Simulation summary

At the DFT-LDA level, an ultrathin sheet of NbSnS₄ (P2/m, monoclinic) (2-layer stack) shows a work function of 5.99 eV.

According to DFT-LDA, YAgAu₃In (R3m, rhombohedral) (remark: doubtful) has a volume of 19.2 Å³/atom.

According to GGA-PBE, Ta3Pb3SeS5 (P31m) has a formation energy of -0.89 eV/atom.

According to DFT-LDA, a carbon-for-nitrogen substitution (site 1 of 4) in ordered Ga₀.₇₅Al₀.₂₅N (P3m1, trigonal) (substitution level 1/16) (remark: doubtful) has a net spin moment of the cell of 0.315 μB and a largest spin moment on one atom of 0.094 μB.

According to vdW-DF2, a sheet of VSn2PtS8 (P2) (1 layer) has a spin polarisation near the Fermi level of 99.76 % and a largest spin moment on one atom of 1.036 μB.

According to SevenNet-l3i5+D3(BJ) (machine-learned potential), the (112̄0) surface plane of ordered Cd₀.₅Zn₀.₅Te (R3m, rhombohedral) (6.6 Å slab) has a surface energy of 0.38 J/m2.

According to HSE06@PBE, the (110) surface plane of zinc-blende aluminium antimonide (17.4 Å slab) has an electron affinity of 3.96 eV. When the (110) surface of AlSb (F-43m) is measured, the electron affinity is 3.65 eV (single crystal, (110) face, photoelectric threshold minus gap).

According to MACE-MPA-0+D3(BJ) (machine-learned potential), a neutral Al vacancy (site 1 of 4) in ZnAl6SiN8 (Pm) (32-atom cell, from the pure elements) has a formation energy of 8.60 eV.

According to r2SCAN meta-GGA, neutral interstitial bromine in strontium hydride bromide (P4/nmm, tetragonal) (24-atom simulation cell) (remark: doubtful: a label or description may not fit the structure that was computed) has a net spin moment of the cell of 0.999 μB and a largest spin moment on one atom of 0.087 μB.

At the revPBE level, a neutral zinc-on-cadmium antisite (site 1 of 2) in MgCd₂ZnO₄ (Pm, monoclinic) (pure-element reservoirs, 32-atom supercell) (remark: doubtful: it includes the strain energy of another functional's geometry) shows a formation energy of -1.13 eV.

At the GGA-PBEsol level, a neutral niobium-site vacancy (site 3 of 3) in Nb₃MoN₄ (Pmm2, orthorhombic) (pure-element reservoirs, 32-atom supercell) shows a formation energy of 2.51 eV.

At the DFT-LDA level, TiMo (Cmmm, orthorhombic) shows a density of states within about 0.2 eV of the Fermi level of 1.145 states/eV per atom and a mean Fermi velocity of 4.643 10⁵ m/s.

At the mBJ level, In4SbAsP2 (P-42m) shows an electron effective mass of 0.05 m_e.

At the GGA-PBE level, a neutral lithium-site vacancy in BaLiAgGeSe₄ (I4̄, tetragonal) (pure-element reservoirs, 32-atom supercell) (remark: doubtful: it includes the strain energy of another functional's geometry) shows a formation energy of 2.17 eV.

At the HSE06 hybrid DFT level, the (112̄0) surface plane of WZ aluminium arsenide (10.1 Å slab) shows an electron affinity of 3.67 eV. In experiments on AlAs (F-43m), the electron affinity is 3.5 eV (300 K).

According to DFT-LDA, a neutral molybdenum-site vacancy in ZrMoN₂ (P3m1, trigonal) (-0.5% biaxial strain in the (0001) plane of the ordered structure, 36-atom supercell) has a density of states within about 0.4 eV of the Fermi level of 0.463 states/eV per atom.

At the PET-OMat-S (machine-learned potential) level, an antimony-for-germanium substitution (site 2 of 6) in PbSi₅Ge₆ (P3m1, trigonal) (substitution level 1/18) shows a substitution energy of 0.69 eV.

According to PET-OMAD-S (machine-learned potential), ordered Hf₀.₈Zr₀.₂C (C2/m, monoclinic) has a formation energy of -0.99 eV/atom.

According to PET-OMat-S (machine-learned potential), the (100) surface plane of TiCuAl₂ (Imm2, orthorhombic) (4.1 Å slab) has a surface energy of 1.51 J/m2.

At the GGA-PBE level, the (110) surface plane of CoPdNi (I4mm, tetragonal) (9.2 Å slab) shows a work function of 4.56 eV.

According to HSE06@PBE, an ultrathin sheet of aluminium trichloride (biaxial strain ε∥ = +1%) has an electron affinity of 1.82 eV.

At the GGA-PBEsol level, the (0001) surface plane of hexagonal tantalum disilicide (4.4 Å slab) shows a theoretical band gap of 0.00 eV. Experimentally, bulk TaSi2 (P6222) has a band gap of 0 eV (a metal, no gap).

According to DFT-LDA, the (101̄0) surface plane of tantalum(III) nitride (P6̄2m, hexagonal) (12.0 Å slab) has a surface energy of 3.36 J/m2.

According to PBE+D3(BJ), a sheet of SnSSe (P3m1) (4 layers) has an ionization potential of 6.25 eV.

At the PBE+D3(BJ) level, a (100) film of SrSnP (about 9 Å thick (on the ordered crystal's own axes), with Cd for the outermost Sn) shows a density of states within about 0.2 eV of the Fermi level of 0.442 states/eV per atom.

At the DFT-LDA level, Zn₃Cd₂S₄Se (Cm, monoclinic) (remark: doubtful: it includes the strain energy of another functional's geometry) shows an energy of mixing from Cd5S4Se and Zn5S4Se in the Imm2 structure of 9.535 meV/atom.

At the MACE-MPA-0 (machine-learned potential) level, a neutral gallium-on-aluminum antisite in Ga₂Al₂P₃As (Pmm2, orthorhombic) (pure-element reservoirs, 32-atom supercell) shows a formation energy of 0.36 eV.

According to GGA-PBEsol, Mn2CuAl (Pmmm) has a magnetic moment of 1.34 μB/atom.

At the rev-vdW-DF2 level, alpha-elemental tin (Fd3̄m, cubic) (remark: doubtful) shows a density of states within about 0.4 eV of the Fermi level of 0.091 states/eV per atom.

At the r2SCAN meta-GGA level, the (112̄0) surface plane of V₂MnCoSb₂ (R3m, rhombohedral) (6.2 Å slab) (remark: doubtful: it includes the strain energy of another functional's geometry) shows a surface energy of 2.01 J/m2.

At the PBE0 level, an iodine-for-sulfur substitution (next to 3 In) in InGaSSe (R3m, rhombohedral) (substitution level 1/8) shows a theoretical gap between filled and empty levels of 0.000 eV.

According to PBE+D3, Ga substituting for Zn in ZnCl2 (P42/nmc) (1 in 8) (remark: doubtful: it includes the strain energy of another functional's geometry) has a substitution energy of 1.20 eV.